First-principles data

We ran PBEsol ΔSCF on r2SCAN+rVV10 geometries on a Si atom (in SiH3; bonded to 3 H, and to Si of the surface) of reacted SiH4 (split into SiH3 (on Si) and H (on Si)) on clean Si(100)-p(2×2) with buckled dimers (surface coverage 0.85 nm⁻²) (remark: its lab check passed, but had no case like this; other products may be lower) and found that its core-level Si 2p3/2 binding energy (from the vacuum level of the adsorbate-free surface, calibrated to one measured line) is 105.20 eV and its core-level Si 2p3/2 binding-energy shift (relative to the substrate's own line) is 0.86 eV.